{"compound": "CuGaS2", "space_group": "Pna21", "expt.": "CuGaS2 (chalcopyrite, I-42d): density 4.35 g/cm³", "method": "PBE", "density [g/cm³]": 4.27, "energy above competing phases [meV/atom]": 7, "cohesive energy [eV/atom]": 3.65}
{"compound": "YB₂C₂", "space_group": "I4/mcm", "method": "r2SCAN", "density [g/cm³]": 4.37, "energy above competing phases [meV/atom]": 13, "cohesive energy [eV/atom]": 6.87, "states at Fermi level [per eV per atom]": 0.15}